With DFT-r2SCAN, we obtain for defect wurtzite C₂HN₃ (T/K = 300) a lattice contribution to the thermal conductivity with 100 nm grains of 56 W m-1 K-1 and an anharmonic phonon linewidth as a percentage of phonon frequency (weighted by heat capacity) of 0.34.